Computed values

| compound | system | method | remark | log10 of the rate constant of crossing the barrier in s⁻¹ (from the adsorbed state, 25 °C) | log10 of the rate constant of crossing the barrier in s⁻¹ (from the adsorbed state, 250 °C) | log10 of the rate constant of crossing the barrier in s⁻¹ (from the adsorbed state, 600 °C) |
|---|---|---|---|---|---|---|
| Si(100)(2×1)-H, one H atop each dimer atom | etch step (*Si)2SiF2 + HF(g) + NH3(g) → (*Si)SiF3 + *SiH + NH3(g) (HF breaking the Si-Si back bond, with NH3 as the proton's relay; once the site has reacted with 1 HF), 1.18 nm² cell | transition-state theory on rev-vdW-DF2//r2SCAN+rVV10 | r2SCAN+rVV10 missed its lab check on barriers | 2.1 | 6.2 | 8.5 |